DFT results

LaIr₃Si₂ in P6/mmm / DFT (LDA) / heat of formation: -0.93 eV atom⁻¹
ordered Zr₀.₂₅Ti₀.₇₅Se₁.₂₅Te₀.₇₅ in P3m1 / PET-OMAD-S (machine-learned potential) (remark: doubtful: it includes the strain energy of another functional's geometry) / heat of formation: -1.03 eV atom⁻¹